DFT results

| formula | space group | theory | remark | formation energy [eV per atom] |
|---|---|---|---|---|
| HfZr2TiSe8 | Pmm2 | AM05 | doubtful: it includes the strain energy of another functional's geometry | -1.0 |
| BiSbSe2Te | R3m | DFT-LDA | - | -0.2 |